{"compound": "Cu2Al2TeSe3", "space_group": "C2", "method": "r2SCAN meta-GGA", "V/N [A^3/atom]": 23.0}